Within r²SCAN, the Frank partial bounding an extrinsic stacking fault in boron monoarsenide in F4̄3m, no. 216 (Burgers vector 1/3⟨111⟩, line along ⟨110⟩, fault plane (111), core structure: 5/7 ring, with every atom fourfold, dipole array with cores 17 Å apart) (remark: not checked against measurements; the cell has little or no gap, so it may not be converged) is found to have a shortest B–As bond in the B dislocation core of 1.96 Å, a longest B–As bond length in the B dislocation core of 2.30 Å, a d_min(B-B) at the B core of 1.88 Å and a d_max(B–B) at the B core of 1.89 Å. Within r²SCAN, the Ni self-interstitial (Niᵢ) in dinickel silicide in Pnma, no. 62 (Ni-Ni dumbbell on Ni's site, oriented about ⟨010⟩) is found to have a relaxation volume in a 144-site supercell of 17.0 Å^3 and a Bader charge on the interstitial Ni atom of -0.71 e. Within r²SCAN, an O atom (bonded to 1 In and 3 Zn; 3.35 Å from the defect) at interstitial H (charge -1; as H on metal; nearest metals In at 1.9 Å, In at 1.9 Å, Zn at 2.9 Å, Ga at 3.1 Å and Zn at 3.7 Å) in a-InGaZnO₄ (cooling rate 270 K/ps) (remark: such values missed their lab check; a learned potential made the glass; usually not the lowest form at this charge) is found to have a ¹⁷O QCC (C_Q) of 2.40 MHz and an electric-field-gradient (EFG) asymmetry η of 0.75. Pd3Be in Cmcm (r2SCAN structure, axes a < c < b) was studied in LAK + Boltzmann transport with a constant mean free path (remark: the same calculation in r2SCAN missed its lab check), where its apparent carrier concentration from the magnitude of the mean Hall coefficient at 295 K equals 3.66 ×10²² cm⁻³ and its Hall mobility at 295 K divided by the mean free path in nm equals 1.43 cm² V⁻¹ s⁻¹. Within HSE06 on r2SCAN+rVV10 geometries, a Pca2_1 Hf₀.₅Zr₀.₅O₂ (010) slab in vacuum (6 cation layers) (polar axis c, Hf and Zr in alternate planes, with 3 H2O taken up on each face per 27 Å² cell) (remark: this method missed its lab check; some molecules are loosely bound and turn easily; sensitive to the arrangement of H; the k-mesh can miss a band edge) is found to have a mean bulk-based ionization potential (IP) of the top and bottom surfaces of 7.12 eV. the surface reaction CH₃C(CH₂)(O)C(CH)CH₂(ads) + O(ads) → CH₃C(CH)(O)C(CH)CH₂(ads) + OH(ads) on Ru(101̄1) was studied in RPBE//rev-vdW-DF2, where its ΔE‡ from the separately adsorbed reactants equals 1.59 eV. a 5-atom Mo cluster on bare β-Si₃N₄(0001) (lowest heaped or upright form) was studied in r2SCAN+rVV10 (remark: an atom lies within the surface; the surface is metastable, as it has a lower form), where its minimum Mo–Mo distance within the cluster equals 2.36 Å, its distance to the nearest surface N atom equals 2.16 Å, its Q_Bader of the cluster equals 2.51 e, its net Hirshfeld spin moment of the cluster equals 0.0 Bohr magnetons and its cluster adhesion energy referenced to the unrelaxed gas-phase cluster in its supported shape (positive means bound) equals 14.79 eV. A substitutional Mn atom (MnGe) in α-germanium (in the growth that favours it most, with chemical potentials relative to the elements of -0.45 eV for Mn and 0 eV for Ge) was studied in r2SCAN with HSE06 band edges (remark: an unsure finite-size correction; not checked against measurements), where its E_f(q = -1, E_F = E_VBM) equals 1.76 eV, its E_f(q = -2, E_F = E_VBM) equals 2.59 eV and its defect formation enthalpy with the Fermi energy at midgap equals 1.38 eV. O interstitial in amorphous In-Zn-O (In:Zn = 5:1) (at a site where it rests at charge 0 as a peroxide ion, with O bonded to In at 2.19 Å, In at 2.20 Å, In at 2.64 Å, and O bonded to In at 2.13 Å, In at 2.29 Å, Fermi level at the conduction band minimum, against ½O2) was studied in HSE (remark: a learned potential made the glass; not checked against measurements, and a related check on crystals missed; one site in one model), where its defect formation energy, q = -2 equals 0.30 eV. Within BEEF-vdW on rescaled rev-vdW-DF2 geometries, substitutional Ru on one Si site 0.4 Å below the Si-terminated NbSi₂(101̄2) surface (remark: the same calculation in rev-vdW-DF2 missed its lab check on pure metals) is found to have a formation energy of substitutional Ru on the Si site (referenced to the elemental solids) of 1.33 eV and a solute segregation energy (zero at the corresponding site 4.1 Å deep, negative where this site is more stable) of -0.51 eV. Within r²SCAN, an O atom (bonded to 2 In and 1 Ga; 3.41 Å from the defect) at an O vacancy holding one H (charge +1; as H on metal; the missing O was bonded to 2 In and 1 Ga; nearest metals Ga at 1.6 Å, In at 2.1 Å, In at 2.9 Å, In at 3.1 Å and Ga at 3.2 Å) in amorphous indium gallium zinc oxide with an atomic ratio of In:Ga:Zn = 4:2:3 (remark: not checked against measurements; a learned potential made the glass; without the cell's charged background, about 0.2 eV higher per unit of positive charge; with the core hole its sign may differ) is found to have an initial-state O 1s core-level binding energy shift relative to the O average in the defect-free film of -0.12 eV and an initial-state ΔBE(O 1s) vs. the same atom without the defect of -0.24 eV. Within r²SCAN, an O atom (neighbours Ga at 1.83 Å (which has 4 O), Zn at 1.95 Å (4 O), Zn at 2.11 Å (5 O); 2.41 Å from the defect) with the most spin in its sphere at interstitial H (charge 0; as H on metal; nearest metals Zn at 1.7 Å, Zn at 1.8 Å, Ga at 3.1 Å, Ga at 3.2 Å and Zn at 3.7 Å) in amorphous indium gallium zinc oxide with an atomic ratio of In:Ga:Zn = 1:1:4 (remark: a learned potential made the glass; the structure isn't a minimum in HSE06; this form is never the stable one in HSE06) is found to have a s contribution to the local spin moment in the PAW sphere of 0.005 electrons and an atomic p spin population (PAW sphere) of 0.180 electrons. Within harmonic transition-state theory on r2SCAN+rVV10//rev-vdW-DF2, the reaction CH2CCH2* → CH2CCH* + H* on Cu(111) (remark: the same calculation in rev-vdW-DF2 missed its lab check on barriers) is found to have a log10 k_f(200 °C) in s⁻¹ of 4.1, a log10 k_f(300 °C) in s⁻¹ of 5.7, a log10 k_f(400 °C) in s⁻¹ of 6.9, a lg(k_rev/s⁻¹) at 300 °C, site-normalised, unit coverages of 4.0 and a log10 of the reactive sticking coefficient at 300 °C of -2.8. gaseous CoCp(CO)(NH3) (name: ammine(carbonyl)(cyclopentadienyl)cobalt) was studied in B2GP-PLYP-D3(BJ)//ωB97X-D3(BJ) (remark: not checked against measurements; spin-contaminated), where its vertical photodetachment energy of the anion (loosely associated fragments) equals 1.10 eV. N at the O position (NO) in α-quartz germanium(IV) oxide in P3₁21, no. 152 (in its lowest form at each charge) was studied in HSE (remark: not checked against measurements), where its formation energy change ΔE_form at the VBM for defect charge -1 and a -1.5% hydrostatic change in cell volume equals 7 meV, its formation energy change ΔE_form at the VBM for defect charge -1 and a +1.5% hydrostatic change in cell volume equals -8 meV, its strain-induced shift in formation energy under -2% in-plane biaxial strain on (001), q = -1, E_F = E_VBM equals 5 meV, its strain-induced shift in formation energy under +2% in-plane biaxial strain on (001), q = -1, E_F = E_VBM equals -34 meV, its strain-induced shift in formation energy for the lowest-energy defect orientation, uniaxial stress along [100], -1% strain, q = -1, E_F = E_VBM equals -3 meV and its strain-induced shift in formation energy for the lowest-energy defect orientation, uniaxial stress along [100], +1% strain, q = -1, E_F = E_VBM equals -10 meV. Within r²SCAN, YZn3 in Pnma (r2SCAN structure, axes b < a < c) is found to have a ballistic conductance per unit area across the (001) plane of 0.322 ×10¹⁵ S/m², a ballistic conductance per unit area across the (100) plane of 0.426 ×10¹⁵ S/m², a ballistic conductance per unit area across the (010) plane of 0.488 ×10¹⁵ S/m², a ballistic conductance per unit area across the (110) plane of 0.472 ×10¹⁵ S/m², a ballistic conductance per unit area across the (101) plane of 0.431 ×10¹⁵ S/m² and a ballistic conductance per unit area across the (011) plane of 0.473 ×10¹⁵ S/m². Within RPBE on r2SCAN geometries, vacancy-assisted Si migration in ruthenium monoaluminide in Pm3̄m, no. 221 (on Al's site, paired with a vacancy of Al) (remark: not checked against measurements; a structure wasn't relaxed in its final electronic state; the vacancy wasn't relaxed in its final electronic state) is found to have a vacancy–solute binding energy, positive for attraction of 0.02 eV. Within scalar-relativistic r2SCAN, an isolated system of one neutral nitrogen atom and one neutral scandium atom (lowest electronic state found, spin-unrestricted) (remark: spin-contaminated, so the true ground state's may differ) is found to have a net number of unpaired electrons at 0.125 Å of 0.00, a net number of unpaired electrons at 0.15 Å of 0.00, a net number of unpaired electrons at 0.2 Å of 0.00, a net number of unpaired electrons at 0.25 Å of 0.00, a net number of unpaired electrons at 0.3 Å of 0.00 and a net number of unpaired electrons at 0.35 Å of 0.00. the fourth transition state in the aqueous cleavage of the Si-O bond of Si(OSiH3)F2-OSiH3 (a cluster model of SiO2) by H2PO4⁻ (3 further explicit waters, etchant at 1 mol/L, associative path; at this point: H transfer) was studied in ωB97M-V/SMD//B3LYP-D4, where its Wiberg bond index (WBI) for the Si-O bond to the departing group equals 0.38, its IAO atomic charge at the Si centre equals 1.89 e and its charge of the departing O atom in the intrinsic atomic orbital basis equals -0.84 e. gaseous IrF(NH2)⁺ (triplet, cation of: amidofluoroiridium) was studied in PBE0-D3(BJ)//ωB97X-D3(BJ), where its ΔE_elec (quintet − triplet) equals 0.42 eV. the surface reaction RhCl(PF₃)₂(ads) + H(ads) → Rh(PF₃)₂(ads) + HCl(ads) on Rh(111) was studied in harmonic transition-state theory on RPBE//rev-vdW-DF2 (remark: probably too high; only an estimate, as no saddle converged), where its log10 of the forward rate constant in s⁻¹ at 200 °C, per site at unit coverages equals 4.2, its log10 of the forward rate constant in s⁻¹ at 300 °C, per site at unit coverages equals 6.2, its log10 of the forward rate constant in s⁻¹ at 400 °C, per site at unit coverages equals 7.7 and its lg(k_rev/s⁻¹) at 300 °C, site-normalised, unit coverages equals 13.0. an isolated system of one neutral sodium atom and one neutral osmium atom (lowest electronic state found, head-on collision, by centre-of-mass energy) was studied in scalar-relativistic LDA (remark: not checked against measurements; lacks spin-orbit coupling, which matters here), where its turning-point distance for a collision energy of 1 eV equals 1.876 Å, its turning-point distance for a collision energy of 3 eV equals 1.739 Å, its turning-point distance for a collision energy of 10 eV equals 1.490 Å, its turning-point distance for a collision energy of 30 eV equals 1.250 Å and its turning-point distance for a collision energy of 100 eV equals 0.986 Å. Within r2SCAN+rVV10, the band of the antisymmetric In-C stretch of CH3 bonded to In (one mode per cell) at the reacting site after the step O-H* + InMe3 → O-InMe2* + CH4 on (101) surface of α-cristobalite SiO₂ with 4.9 Q³ silanols/nm² (1.6 nm² cell) (remark: such values missed their lab check in r2SCAN+rVV10; the product may have lower forms) is found to have a harmonic frequency ω of 535 cm⁻¹ and a harmonic band position after H → D exchange of 492 cm⁻¹. Within r²SCAN, the Σ11 (77-1)/(-5-57)[1-10] asymmetric tilt grain boundary in diamond-cubic Si (remark: not checked against measurements; a lower structure may exist; may depend on the cell's size) is found to have a work of separation per unit area of 2.53 J m-2.